{"formula": "cubic BaHgSnSr", "sg": "#216", "xc": "r²SCAN", "ΔEf [eV atom⁻¹]": -0.74}
{"formula": "orthorhombic HfN3ScTi", "sg": "#44", "xc": "r²SCAN", "ΔEf [eV atom⁻¹]": -2.02}
{"formula": "monoclinic ClFOSe", "sg": "#4", "xc": "r²SCAN+D4", "ΔEf [eV atom⁻¹]": -1.01}
{"formula": "hexagonal Au2InSb", "sg": "#187", "xc": "r²SCAN", "ΔEf [eV atom⁻¹]": -0.17}